First-principles data

antipolar Pbca HfO2 co-doped with 6.25% Y and 3.12% Si on the cation sublattice and charge-compensated by 1.56% vacancies on the O sublattice, zero external stress, random alloy modelled by one Hf29Y2SiO63 SQS / r²SCAN (remark: not checked against measurements) / short lattice constant of the pseudocubic cell 5.031 Å / median of the three pseudocubic lattice parameters 5.086 Å / longest edge of the pseudocubic cell 5.228 Å
alpha-quartz silicon(IV) oxide in P3221, no. 154, carbon–magnesium defect pair (C_Si–Mg_Si), charge -2, atom: C with 4 O at 1.28 to 1.46 Å, part of the defect / PBEsol ΔSCF on r²SCAN geometries (remark: such values missed their lab check) / C 1s binding energy minus that of carbon substituting for silicon in charge state 0 -2.84 eV
monoclinic hafnium(IV) oxide in P21/c, no. 14, aluminum–fluorine defect pair (Al_Hf–F_O), charge +1, spin 1/2, on the O site with 3 Hf at a mean 2.08 Å, about C1 symmetry, nucleus: F with 2 Hf at 2.21 Å and 1 Al at 2.35 Å, part of the defect, 2.63 Å from the atom with the most spin / HSE06 (remark: a lower, rearranged state exists; in a test radical the isotropic part was over 25% off the all-electron value) / smallest-magnitude principal value of the ¹⁹F hyperfine tensor -10.8 MHz / ¹⁹F principal hyperfine coupling constant (intermediate in magnitude) -10.9 MHz / ¹⁹F principal hyperfine coupling constant (largest in magnitude) 19.5 MHz / core-polarization contribution to the isotropic ¹⁹F hyperfine constant -4.87 MHz
TiO2 (anatase, (101) surface, no adsorbates), ordered monolayer of the thiol C11H24S (R-SH → RS* + H*, R = undecyl, H* on a surface anion), 5.17 molecules/nm², 2 per cell / rev-vdW-DF2 (remark: this kind of calculation missed its lab check; protons moved, so the layer isn't quite the equation's product) / monolayer thickness (top atom of the uncoated surface to top atom of the molecules, excluding H) 13.5 Å